Q: What does PET-MAD-S 1.6 (machine-learned potential) give for tetragonal ordered Hg0.4Zn0.6S0.8Se0.2 in I-4m2, tetragonal (remark: without LO-TO splitting)?
A: The highest phonon wavenumber at q = 0 (without LO–TO splitting) is 306 cm^-1.

Q: What does DFT (PBEsol) give for tetragonal Al3P2N in P-4m2, tetragonal?
A: The electron band mass is 0.35 mₑ.

Q: What does r2SCAN meta-GGA give for Li2Al2SSe3 in C2?
A: The lowest optical phonon frequency at Γ (imaginary shown as negative) is 87.63 cm^-1.

Task: estimate the DFT-LDA result for tetragonal Mo2Ru in P4/mmm, tetragonal.
Answer: D(E) averaged from about 0.2 eV below to about 0.2 eV above EF 1.325 states/eV per atom